Simulation summary

We ran r2SCAN+U on MgMoO3(SeO3) (space group R-3) and found that its magnetic moment is 0.00 Bohr magnetons per atom.

When AlTl3F6 (space group No. 166) is calculated with DFT-PBE, the magnetic moment is 0.00 Bohr magnetons per atom.

When Pd2NaKS4 (space group No. 11) is calculated with r2SCAN+rVV10, the magnetic moment is 0.00 Bohr magnetons per atom.

When SnMnK (space group No. 129) is calculated with DFT-PBE, the magnetic moment is 0.00 Bohr magnetons per atom.

When TiZnLi2O4 (space group No. 10) is calculated with DFT-HSE06, the magnetic moment is 0.00 Bohr magnetons per atom.

We ran r2SCAN+rVV10 on FeOHF (space group No. 164) and found that its magnetic moment is 1.00 Bohr magnetons per atom.

When La2CuFeO6 (space group P21/c) is calculated with r2SCAN+U, the magnetic moment is 0.30 Bohr magnetons per atom.

When Co3Cs5O8 (space group No. 5) is calculated with r2SCAN+U (remark: the magnetic order is undecided), the magnetic moment is 0.38 Bohr magnetons per atom.

When SnPt2MgY (space group No. 156) is calculated with DFT-PBE, the magnetic moment is 0.00 Bohr magnetons per atom.

Experiment gives AlFeCo2 (L2_1, Fm-3m) a saturation moment per atom of 1.32 μB (4 K). We ran DFT-r2SCAN on AlFeCo2 (space group No. 216) and found that its magnetic moment is 1.25 Bohr magnetons per atom.

When Cs3Cr2Br2Cl7 (space group Cm) is calculated with r2SCAN+U (remark: the magnetic order is undecided), the magnetic moment is 0.00 Bohr magnetons per atom.

When PbPtLi3 (space group No. 160) is calculated with DFT-r2SCAN, the magnetic moment is 0.00 Bohr magnetons per atom.